Computed values

With r2SCAN meta-GGA, we obtain for bcc tungsten (remark: not checked against measurements) a share of the Fermi surface area (closed electron pockets) of 54 % and a share of the Fermi surface area (closed hole pockets) of 45 %.
Calculations on theta-CuGa2 with r2SCAN meta-GGA (remark: not checked against measurements) yield a share of the Fermi surface area (open sheets) of 69 %, a share of the Fermi surface area (closed electron pockets) of 13 % and a share of the Fermi surface area (closed hole pockets) of 18 %.
Calculations on L12 Rh3Zr with r2SCAN meta-GGA (remark: not checked against measurements) yield a share of the Fermi surface area (closed hole pockets) of 79 % and a share of the Fermi surface area (closed electron pockets) of 21 %.
Calculations on IrZr [Cmcm] with r2SCAN meta-GGA (remark: not checked against measurements) yield a share of the Fermi surface area (open sheets) of 87 % and a share of the Fermi surface area (closed hole pockets) of 13 %.